Zn substituting for Cd (site 3 of 3) in Cd3Hg2Te5 (Cm) (1 in 9) was studied in SevenNet-l3i5 (machine-learned potential), where its energy of substitution equals 0.06 eV.

Carbon replacing oxygen in sodium nitrite (Imm2) (1 of 16 replaced) was studied in DFT-LDA (remark: doubtful: it includes the strain energy of another functional's geometry), where its energy of substitution equals 3.74 eV.

Within DFT (PBEsol), silicon replacing carbon in zirconium carbosulfide MAX phase (P6$_{3}$/mmc) (1 of 8 replaced) is found to have an energy of substitution of 2.18 eV.

Within MACE-MPA-0+D3(BJ) (machine-learned potential), tellurium replacing selenium (site 4 of 7) in Al$_{8}$Se$_{7}$S (P3m1) (1 of 28 replaced) is found to have an energy of substitution of 0.96 eV.

Within PET-OMat-S+D3(BJ) (machine-learned potential), vanadium replacing tin (site 1 of 2) in Sn$_{3}$GeSe$_{8}$ (P$\bar{3}$m1) (1 of 9 replaced) is found to have an energy of substitution of -0.47 eV.

Germanium replacing phosphorus (next to 3 Ga and 1 In) in InGa$_{5}$P$_{3}$As$_{3}$ (Pm) (1 of 6 replaced) was studied in DFT (PBEsol), where its energy of substitution equals 1.30 eV.

Iodine replacing selenium (site 1 of 3) in Sn$_{4}$S$_{5}$Se$_{3}$ (P1) (1 of 6 replaced) was studied in r2SCAN+rVV10 (remark: doubtful: it includes the strain energy of another functional's geometry), where its energy of substitution equals 0.19 eV.

Within LAK, oxygen replacing nitrogen in tantalum mononitride (P6$_{3}$/mmc) (1 of 18 replaced) (remark: doubtful: it includes the strain energy of another functional's geometry) is found to have an energy of substitution of -0.72 eV.

Within MACE-MPA-0 (machine-learned potential), Zr substituting for Hf in HfO2 (P42/nmc) (1 in 8) is found to have an energy of substitution of 0.60 eV.

Within SevenNet-0+D3(BJ) (machine-learned potential), calcium replacing sodium (13-fold site) in Na$_{2}$BaSi$_{4}$ (Ima2) (1 of 8 replaced) is found to have an energy of substitution of -0.94 eV.

Boron replacing aluminum in Sc$_{2}$AlN$_{3}$ (Cmc2$_{1}$) (1 of 6 replaced) was studied in DFT (PBEsol), where its energy of substitution equals 1.93 eV.

Within r2SCAN meta-GGA, zinc replacing aluminum (next to 4 P) in Al$_{2}$PAs (P$\bar{4}$m2) (1 of 16 replaced) is found to have an energy of substitution of 1.67 eV.

Within DFT (PBE), gallium replacing platinum (next to 2 Ge, 2 Ni, 2 Pt and 4 Si) in PtNiGeSi (Pm) (1 of 8 replaced) is found to have an energy of substitution of 2.33 eV.

Within DFT (PBE), mercury replacing aluminum (site 3 of 3) in GaAl$_{3}$O$_{6}$ (R3) (1 of 12 replaced) is found to have an energy of substitution of 9.95 eV.

Germanium replacing aluminum in CaLaAlO$_{4}$ (I4mm) (1 of 5 replaced) was studied in MACE-MPA-0 (machine-learned potential), where its energy of substitution equals 4.52 eV.

Within DFT (PBEsol), silicon replacing indium (next to 1 As and 3 Sb) in In$_{2}$AlGaSb$_{3}$As (P1) (1 of 8 replaced) (remark: doubtful) is found to have an energy of substitution of 0.91 eV.

Within SevenNet-0+D3(BJ) (machine-learned potential), mercury replacing gallium (site 2 of 4) in Ga$_{4}$TeSe$_{3}$ (P3m1) (1 of 16 replaced) is found to have an energy of substitution of 1.09 eV.

Within PBE+D3(BJ), chlorine replacing bromine in ruthenium(III) bromide (P6$_{3}$/mcm) (1 of 18 replaced) is found to have an energy of substitution of -0.16 eV.

Cl substituting for Se in a sheet of TiSSe (1 in 12) was studied in optB88-vdW (remark: doubtful: it includes the strain energy of another functional's geometry), where its energy of substitution equals -1.18 eV.

Within r2SCAN meta-GGA, tantalum replacing scandium in B2 ScAg (Pm$\bar{3}$m) (1 of 16 replaced) is found to have an energy of substitution of 2.44 eV.

Molybdenum replacing niobium in ScNbSi$_{4}$ (I4/mmm) (1 of 4 replaced) was studied in DFT (PBEsol), where its energy of substitution equals 0.91 eV.

Selenium replacing tellurium in maslovite (PtBiTe) (1 of 8 replaced) was studied in DFT (PBEsol), where its energy of substitution equals 0.07 eV.

Within PET-OMAD-S (machine-learned potential), bromine replacing sulfur in rock-salt lead sulphide (1 of 16 replaced) is found to have an energy of substitution of -0.10 eV.

Within DFT (PBEsol), tantalum replacing scandium in NaMg$_{4}$Sc (F$\bar{4}$3m) (1 of 4 replaced) is found to have an energy of substitution of 2.83 eV.